the gas-phase ligand exchange SiBr4 + SiH2Cl2 → SiHBr3 + SiHBrCl2 was studied in ωB97X-D3(BJ), where its r(Si–H) for the bond formed in the first product equals 1.47 Å, its Mayer bond order of the new Si-H bond in the first product equals 0.94, its partial atomic charge (Hirshfeld) on Si in product 1 equals 0.28 e, its Si–Br internuclear separation for the new bond in the second-listed product equals 2.19 Å, its Si–Br Mayer bond order in the second product (new bond) equals 1.21 and its partial atomic charge of silicon in the second product (Hirshfeld method) equals 0.33 e.
Hf on Ga's site in zinc-blende GaAs [F-43m] (charge 0, spin 1/2, about D2 symmetry, nucleus: As with 3 Ga at 2.45 to 2.46 Å and 1 Hf at 2.58 Å, 2.58 Å from the atom with the most spin, mean of 4 alike) was studied in r²SCAN on HSE06 geometries (remark: another electronic state than HSE06's; the isotropic part lacks core polarization; in a test radical the isotropic part was over 25% off the all-electron value), where its ⁷⁵As isotropic hyperfine coupling constant a_iso equals -35.0 MHz and its axial component T of the As-75 hyperfine tensor (A∥ = a_iso + 2T) equals 2.27 MHz.